PBEsol gives La at the Σ3 (112)[1-10] symmetric tilt grain boundary in bcc Mo (one solute atom per 0.73 nm²) (remark: the same calculation in r2SCAN missed its lab check) a ΔE$_{seg}$ for the most stable segregation site, bulk Mo substitutional reference (negative = attractive) of -0.43 eV.